Calculated properties

formula; case; functional; remark; reverse activation barrier from the separately adsorbed products [eV]
CH₃CH₂I(ads) → CH₃CHI(ads) + H(ads) on Ru(0001) at a CO precoverage of 9.8 nm⁻²; cell cross-section 1.02 nm^2; rev-vdW-DF2; "this method missed its lab check on clean surfaces' barriers; an adsorbed state may be short-lived; further bonds break past the saddle"; 0.41